Calculated properties

Calculations on the band of the skeletal bend at CH bonded to two C and two Mo (mixed with the skeletal bend at C bonded to two C and two Mo; the higher in wavenumber of 2 such; one mode per cell) at the reacting site after the step C5H5* → C5H4* + H* (earlier: Cp is adsorbed alone) on pristine Mo(110) (A_cell = 1.1 nm²) with r2SCAN+rVV10 (remark: not checked against measurements; the product may have lower forms) yield an infrared band strength per cell for out-of-plane polarisation of 0.3 km/mol.
With PBEsol on r2SCAN+rVV10 geometries, we obtain for a shorted capacitor of wurtzite Al0.67Sc0.33N (0001) between Ti-ended TiN(111) electrodes (8 cation planes thick, ordered alloy with zigzag chains of the rarer cation, rock-salt TiN strained to fit the film, single domain, with Al in place of the metal of the electrode's first plane at its top interface, polarized away from the top interface) (remark: the same calculation in HSE06 missed its lab check; the electrode is strained by up to 5.6%; an interface reacted) an n-type Schottky barrier with polarisation pointing away from the interface of 0.36 eV, a Φn (P pointing toward the interface) of 1.44 eV, a hole Schottky barrier height with polarization pointing away from the interface of 2.44 eV and a p-type SBH (polarization into the interface) of 1.37 eV.
With DD-PBE0 on HSE06 geometries, we obtain for a rhodium substitutional on gallium in α-gallium nitride (charge +1, spin 1/2, about C1 symmetry, nucleus: Ga with 4 N at 1.93 to 1.97 Å, 3.19 Å from the atom with the most spin) a CQ(⁶⁹Ga) of 11.4 MHz and an atomic spin population (Voronoi partitioning) of 0.000 electrons.
With r2SCAN on HSE06 geometries, we obtain for a manganese substitutional on magnesium in rock-salt magnesium oxide (charge +1, spin 2, about D4h symmetry, nucleus: Mn with 6 O at 1.98 to 2.17 Å, part of the defect and with the most spin) (remark: not checked against measurements) an e²Qq/h (⁵⁵Mn) of -52.8 MHz.
Calculations on an O atom (bonded to 1 In and 2 Ga; 3.38 Å from the defect) at interstitial H (charge -1; as H on metal; nearest metals In at 1.7 Å, Zn at 2.7 Å, Zn at 2.9 Å, Ga at 3.3 Å and Ga at 3.8 Å) in amorphous In-Ga-Zn oxide (In:Ga:Zn = 2:3:1) with r2SCAN (remark: not checked against measurements; a learned potential made the glass; usually not the lowest form at this charge; includes a lasting rearrangement of the glass; without the cell's charged background, about 0.2 eV higher per unit of positive charge; with the core hole its sign may differ) yield an O 1s binding energy shift without final-state effects, relative to the O average in the defect-free film of 0.45 eV and a change in the atom's initial-state O 1s binding energy on introducing the defect of -0.01 eV.
Calculations on a Zn atom (bonded to 5 O; 3.93 Å from the defect) at an O vacancy (charge +2; the missing O was bonded to 3 In and 1 Zn; nearest metals In at 2.2 Å, In at 2.4 Å, In at 2.4 Å, Zn at 2.9 Å and Ga at 3.5 Å) in a-InGaZnO (In:Ga:Zn = 2:1:1) with r2SCAN (remark: not checked against measurements; a learned potential made the glass; includes a lasting rearrangement of the glass; without the cell's charged background, about 0.2 eV higher per unit of positive charge; with the core hole its sign may differ) yield a Zn 1s binding energy shift without final-state effects, relative to the Zn average in the defect-free film of -0.65 eV and a change in the atom's initial-state Zn 1s binding energy on introducing the defect of -0.03 eV.
With harmonic transition-state theory on rev-vdW-DF2, we obtain for the reaction Ru(tmm)(CO)3* + O* → Ru(CO)3* + CH2C(CH2)CH2O* on Ru(0001) (tmm: trimethylenemethane) (remark: this method missed its lab check on barriers; a ligand is bound by another atom than usual; DFT didn't follow the whole path) a log10 kb (s⁻¹ per site, unit coverages) at 300 °C of -1.7.
Calculations on C substituting for O, with H added, near the a-SiO2/a-InGaZnO4 interface (at a depth of 6.4 Å in amorphous InGaZnO4 from interface 2) with HSE06 (remark: one site in one model; its depth differs with its charge) yield a net spin magnetic moment in charge state +7 of 0.00 μB.
With HSE06 ΔSCF on r2SCAN+rVV10 geometries, we obtain for a surface Al atom (bonded to 3 N and O, and to F of the adsorbate; 1.6 Å below the adsorbate-free surface's top heavy atom) beside intact adsorbed WF6 on AlN(10-10) with coadsorbed OH and H, one on each first-layer Al and N atom, respectively (1.08 nm⁻² coverage) (remark: its lab check passed, but had no case like this; the surface is metastable, as it has a lower form; partly dissociated, with a bond stretched by over 18%; at best metastable, as a reacted form is lower; a bond of the surface opens) an Al 2p3/2 binding energy shift relative to the substrate peak of 0.94 eV.
With DD-PBE0 on HSE06 geometries, we obtain for a fluorine substitutional on oxygen next to a vacancy on the oxygen sublattice in quartz-type germanium dioxide (charge 0, spin 1/2, about C1 symmetry, nucleus: Ge with 2 O at 1.78 to 1.79 Å, 2.77 Å from the atom with the most spin) (remark: this charge is never the stable one) a ⁷³Ge quadrupolar coupling constant of -90.1 MHz and an atomic spin population (Voronoi partitioning) of 0.278 electrons.
With r2SCAN ΔSCF on HSE06 geometries, we obtain for a Ga atom (bonded to 6 O at 1.88 to 2.11 Å; bonded to the added O; 5.4 Å into the amorphous InGaZnO4 from the interface) at interstitial O (charge -2; 6.4 Å into the amorphous InGaZnO4 from the interface) in a stack of amorphous Al2O3 film on amorphous InGaZnO4 (remark: atoms' shifts narrowly missed their lab check; one small model of the interface; includes a wider rearrangement of the stack) a Ga 2p core-level shift relative to the same atom in the defect-free structure of -0.80 eV.
With r2SCAN ΔSCF, we obtain for a Ga atom (with a share of the trapped electrons; neighbours O at 1.88, 1.90 and 1.94 Å; nearest metal Zn at 2.53 Å; 1.61 Å from the defect) at an O vacancy (charge 0; the missing O was bonded to 1 Ga and 3 Zn; nearest metals Ga at 1.6 Å, Zn at 1.6 Å, Zn at 2.1 Å, Zn at 2.4 Å and Ga at 3.4 Å) in a-InGaZnO (In:Ga:Zn = 1:3:6) (remark: not checked against measurements; a learned potential made the glass) a XPS chemical shift ΔEb of the Ga 2p level relative to its mean in the defect-free film of -0.57 eV.
With DD-PBE0 on r2SCAN geometries, we obtain for Ni_i in amorphous GeS2 (average of the lowest-energy sites of the cells) (remark: not checked against measurements; a learned potential made the glass; the guest binds to a flaw of the glass in some cells) an E(+2/+1) - E_VBM of 0.47 eV, an E(+1/0) - E_VBM of 0.82 eV and an E(0/−1) - E_VBM of 1.78 eV.
Calculations on Ir(C2H4)2Cp adsorbed on Ir(111) precovered with 5.0 O per nm² (lateral cell area: 1.61 nm²) with rev-vdW-DF2 yield a closest C(ads)–Ir(surf) contact of 2.28 Å, a longest Ir-C bond length in the adsorbate of 2.37 Å and a r_max(C–C), adsorbate-internal bonds of 1.48 Å.
Calculations on the aqueous cleavage of the Si-Si bond of Si(NH2)3-SiH3 (a cluster model of silicon-rich nitride) by OH⁻ (associative attack at 1 molar etchant, with 3 more water molecules included explicitly) with LC-ωPBE-D3(BJ)/SMD//B3LYP-D4 (remark: this method missed its lab check) yield a Gibbs energy of activation at 25 °C taken as the largest increase from the reactants or any preceding minimum of 65.6 kJ mol⁻¹ and a common logarithm of the transition-state theory (TST) rate per bond per second in 1 molar etchant at 25 °C of 1.3.
Calculations on C-doped monoclinic ZrO2 (P21/c) with C on 3.12% of anion sites and charge-compensating vacancies on 3.12% of O sites (Zr32C2O60 supercell, cell shape and volume relaxed to zero stress) with r2SCAN (remark: not checked against measurements) yield a mean electronic dielectric constant of 5.09.
Calculations on a Ga atom (bonded to 4 O; 3.17 Å from the defect) at interstitial H (charge +1; as a hydroxyl; nearest metals In at 2.5 Å, Zn at 2.5 Å, Zn at 2.8 Å, In at 2.9 Å and In at 3.0 Å) in a-InGaZnO (In:Ga:Zn = 3:2:1) with r2SCAN (remark: not checked against measurements; a learned potential made the glass; without the cell's charged background, about 0.2 eV higher per unit of positive charge; with the core hole its sign may differ) yield a Ga 1s binding energy shift without final-state effects, relative to the Ga average in the defect-free film of 0.04 eV and a change in the atom's initial-state Ga 1s binding energy on introducing the defect of -0.01 eV.
Calculations on the reaction GeCl4(g) + H* → GeCl3* + HCl(g) (exchange with a surface group; the two bonds swap partners) at a surface Ge atom next to Si on Si(001)-(2×1):H (lateral cell size 2.36 nm²) with HSE06-D3(BJ)//r2SCAN+rVV10 (remark: not checked against measurements) yield an energy of adsorption of the unreacted species (exothermic taken as negative) of -0.47 eV and an E(separated products) − E(separated reactants) of -0.66 eV.
With one-shot HSE06 on r2SCAN+rVV10 orbitals and geometries, we obtain for a free-standing (101) slab of tetragonal (P42/nmc) HfO2 with 5 cation layers (hkl in the 3.6 × 3.6 × 5.2 Å cell setting, 6 H2O/45 Å² adsorbed on each face) (remark: the same calculation in r2SCAN+rVV10 missed its lab check; the bare film is only metastable) an average adsorption energy E_ads per H2O molecule, referenced to the clean slab (negative if favourable) of -0.835 eV.
With r2SCAN+rVV10, we obtain for one Kr atom in amorphous Al3O3N (at one cell's lowest site, centred 1.56 Å from the nearest atom of the undisturbed glass, closest contact Kr to O 2.78 Å, at rest) (remark: a learned potential made the glass; bonds of the glass change) a highest harmonic frequency of the guest (host atoms fixed) of 170 cm^-1, a harmonic vibrational frequency of the guest's 2nd highest mode with the glass atoms frozen of 150 cm^-1 and an ω_harm of the guest (3rd highest mode, fixed host) of 130 cm^-1.
With ωB97M-V//ωB97X-D3(BJ), we obtain for the gas-phase ion-pair formation e⁻ + MgH(NiPr2) → Mg(NiPr2)⁺ (rearranged) + H⁻ + e⁻ (remark: not checked against measurements) a 0 K thermochemical limit for the reaction of 8.73 eV.
Calculations on the reaction Sn-O + H2O → Sn-OH + H-O of one molecule with one Sn-O bond in amorphous SnO2 (at one 2.04 Å bond picked as typical, with the attacked Sn bonded to 7 O, and the leaving O to 3 Sn at angles of 109° and 133° to the bond) with rev-vdW-DF2 on r2SCAN+rVV10 geometries (remark: barely checked against measurements; a learned potential made the glass; probably about 0.2 eV too low, to judge by coupled cluster on molecules; the search is unsure in glasses with a metal) yield a barrier height ΔE‡ relative to the infinitely separated molecule and glass of 2.35 eV.
Calculations on an In atom (neighbours O at 2.13, 2.15, 2.16 and 2.32 Å; H at 1.75 Å; nearest metal Ga at 3.00 Å; 1.75 Å from the defect) at an O vacancy holding one H (charge -1; as H on metal; the missing O was bonded to 1 In, 1 Ga and 1 Zn; nearest metals Ga at 1.5 Å, Zn at 1.7 Å, In at 2.3 Å, Zn at 3.0 Å and Zn at 3.3 Å) in amorphous InGaZnO4 of low density (5.24 g/cm³) with HSE06 on r2SCAN geometries (remark: such values missed their lab check, which had only other elements; a learned potential made the glass; it may ionize in a larger cell; metals trap two of the electrons, and in HSE06 such forms are almost never as stable as charge +1) yield a C_Q(¹¹⁵In) of -218 MHz and an EFG tensor asymmetry of 0.42.
Calculations on polar orthorhombic ZrO2 (space group Pca2_1) with 6.25% of the cations replaced by Al and 6.25% by Ta (film orientation (001), biaxial strain -2%, one Zr28Al2Ta2O64 SQS, switching path: uniform, via Pbcm, oxygen through the cation planes) with LDA (remark: not checked against measurements) yield a ferroelectric switching barrier of 109.8 meV per formula unit, an energy difference between the reversed and initial states at fixed dopant positions of 1.0 meV per formula unit and a spontaneous polarization Ps (half the switched charge along c) of 70.7 μC/cm².
Calculations on a supported Mn_6 cluster on NH2- and NH-covered β-Si3N4(10-10) (4.5 and 4.5 per nm², respectively) (lowest-energy geometry found, no chemical reaction with the support) with PBEsol (remark: the same calculation in r2SCAN+rVV10 missed its lab check; a cluster changed between flat and heaped in this method; its magnetic state differs between methods; the flat form isn't level) yield an average adatom–adatom binding energy per atom of the cluster, isolated-adatom reference (positive = attractive) of 1.76 eV, a dissociation energy for loss of one atom as an isolated adatom of 3.77 eV, a mean adsorption energy per atom relative to free atoms (positive = exothermic) of 2.44 eV and an energy cost of dividing into two surface-bound clusters with 3 and 3 atoms of 4.58 eV.
With r2SCAN+rVV10//rev-vdW-DF2, we obtain for SiCl4 adsorbed on the Si-terminated (10-12) face of TaSi2 after preadsorption of 6.5 CH3 species per nm² (lateral cell area: 1.53 nm²) (remark: the same calculation in rev-vdW-DF2 missed its lab check on clean surfaces; the surface itself rearranges) an adsorption energy, with more negative values meaning stronger binding of -0.38 eV and an E_ads − E_ads(clean surface), positive if weaker of 0.04 eV.
Calculations on the reactant complex of the gas-phase abstraction Al(CH3CH(CH3)O)(CH3)2 + NH2 → Al(CH3C(CH3)O)(CH3)2 + NH3 (in the doublet electronic state) with ωB97X-D3(BJ) yield a length of the C–H bond that is cleaved in the reaction of 1.11 Å, a Mayer bond order of the C–H bond broken in the reaction of 0.93, a nitrogen–hydrogen distance for the bond that the reaction forms of 3.19 Å and a Mayer bond order (MBO) of the N–H bond created during the reaction of 0.00.
Calculations on Hf-doped rock-salt MgO (1 Hf replacing Mg, 1 Mg vacancy, 16 formula units) (zero-stress geometry in I4/mmm, lowest-energy atomic arrangement found, axes chosen so that apc ≤ bpc ≤ cpc) with LDA (remark: the same calculation in PBEsol on the r2SCAN+rVV10 structure missed its lab check) yield an ion-clamped dielectric constant in the a direction of 3.26, a high-frequency dielectric constant along b of 3.26 and an ε∞ (E ∥ c) of 3.26.
Calculations on Ni(CH2CHCH2)Cp adsorbed on Ni-terminated δ-Ni2Si(100) (axes b < a < c) precovered with 7.6 H per nm² (lateral cell area: 1.05 nm²) with rev-vdW-DF2 yield a closest Ni(ads)–Si(surf) contact of 2.32 Å, a shortest adsorbate-surface Ni-Ni bond length of 2.62 Å, a closest C(ads)–Ni(surf) contact of 2.04 Å, a r_max(C–C), adsorbate-internal bonds of 1.48 Å and a longest Ni-C bond length in the adsorbate of 2.08 Å.
Calculations on the reaction Mo(C6H6)2(g) + 3 SiH2Cl2(g) → MoSi2(s) + 2 C6H6(g) + SiCl2(g) + H2(g) + 4 HCl(g) with r2SCAN+rVV10//rev-vdW-DF2 (remark: this method missed its lab check, putting depositions too far uphill) yield a reaction energy from total electronic energies of 1.78 eV, a Gibbs free energy of reaction at 200 °C and 1 bar partial pressure of each gas of -0.84 eV, a Gibbs free energy of reaction at 300 °C and 1 bar partial pressure of each gas of -1.36 eV and a Gibbs free energy of reaction at 400 °C and 1 bar partial pressure of each gas of -1.87 eV.
Calculations on an In atom (bonded to 5 O at 2.09 to 2.21 Å) in amorphous In-Zn-O with In:Zn = 5:1 (undefected host, quenched structure no. 6) with r2SCAN with semicore states (remark: such values missed their lab check, which had only other elements; a learned potential made the glass; the sign means little, as η is near 1) yield a C_Q(¹¹⁵In) of 173 MHz.
Calculations on thermal ALD of CuAl on Al/Cu-terminated η2-CuAl(001) (axes b < c < a) from Cu(P(CH3)3)(acac), then Al(N(CH3)2)3, then H2 (doses: 10 Pa for 2 s then 100 Pa for 10 s then 100 Pa for 10 s, with 5 s purges, acac: acetylacetonate) with a mean-field microkinetic model on RPBE//rev-vdW-DF2 (worse than guessing on published processes) (remark: this model missed its lab check; growth from the precursor alone may be false; the model has no sink for the precursor's carbon, so any that stays limits growth; saturation is unsure, as dense layers rebuild the surface; no growth of CuAl, with solid C favoured; that may be false, as this functional puts deposition too far uphill; the co-reactant alone keeps depositing its own metal; not yet steady; a gap in growth may be false, as a full layer can jam in the model) yield a net Al atom uptake per ALD cycle at 200 °C of -0.015 atoms/nm² and a net Cu atom uptake per ALD cycle at 200 °C of -0.015 atoms/nm².